Computed values

Q: What does HSE give for a C dangling bond (backed by three Si, a C adatom over a second-layer C) with added F near the interface of nitrided SiO2 on the polar faces of 4H-SiC (0.4 Å into the amorphous SiO2 from interface 1, the Si face, (0001), of 4H-SiC against nitrided SiO2) (remark: one site in one model; one charge is only metastable; a lower structure may be missing; this method missed its lab check)?
A: The position of the +2/0 charge transition level relative to the valence-band maximum of 4H-SiC is -0.04 eV and the position of the +1/0 charge transition level relative to the valence-band maximum of 4H-SiC is -1.17 eV.